crystal	system	theory	remark	thermochemical threshold at 0 K [eV]
gas-phase dissociative electron attachment e⁻ + Si(OMe)3(dmp) → Si(OMe)2(dmp) + OCH3⁻	dmp: 3-dimethylaminopropyl	ωB97M-V//ωB97X-D3(BJ)	not checked against measurements	3.69